DFT results

rVV10 predicts that huntite-type gadolinium iron borate has a spin moment at the Gd site of 6.81 Bohr magnetons and a spin moment at the Fe site of 3.76 Bohr magnetons.
optB88-vdW predicts that cesium lithium sulfate (Pnma) has an E_form of -2.04 eV atom⁻¹.